Simulation summary

[r2SCAN+rVV10] originally adsorbate-free β-Si3N4(10-10) with 1.5 × 10¹⁴ N atoms/cm² each replaced by 3 Cl, 1.32 nm² cell (remark: a rebuilt layer, which a real surface needn't reach; from a provisional projection): mean Cl-Si ICOHP (added Cl bonded to 1 Si) = -8.00 eV, mean Cl-Si bond order ICOBI (added Cl bonded to 1 Si) = 0.91
[r2SCAN+rVV10] originally adsorbate-free Si(100) with buckled dimer rows in p(2×2) order, with 0.8 HCl nm⁻² added by adsorption, 1.18 nm² cell (remark: from a provisional projection): mean Cl-Si ICOHP (added Cl bonded to 1 Si) = -6.95 eV, mean Cl-Si bond order ICOBI (added Cl bonded to 1 Si) = 0.88